Simulation summary

crystal; system; theory; remark; result
O vacancy with added H near the amorphous Al₂O₃/amorphous InGaZnO₄ interface; 5.1 angstroms inside the Al₂O₃ (amorphous) from interface 1; DFT (r2SCAN); "one site in one model; one charge is only metastable; the passivant doesn't stay bonded at the defect; the same calculation in HSE06 missed its lab check"; defect level (+3/+1) above EV of a-InGaZnO₄ 1.84 eV
O vacancy with added H near the amorphous SiO₂/amorphous InGaZnO₄ interface; 5.6 angstroms inside the SiO₂ (amorphous) from interface 1; HISS; "one site in one model; a metastable level in HSE06; the passivant doesn't stay bonded at the defect; its depth differs with its charge; the same calculation in HSE06 missed its lab check"; defect level (+2/+1) above EV of a-InGaZnO₄ 1.54 eV
O-vacancy defect near the interface of an amorphous HfO₂ film on amorphous InGaZnO₄; d = 4.0 Å from interface 1 into a-InGaZnO₄, local coordination 3 × Ga; DFT (r2SCAN); "one site in one model; a metastable level in HSE06; the glass itself may hold the carrier; not converged with the cell's size; the same calculation in HSE06 missed its lab check"; defect level (+1/0) above EV of a-InGaZnO₄ 1.39 eV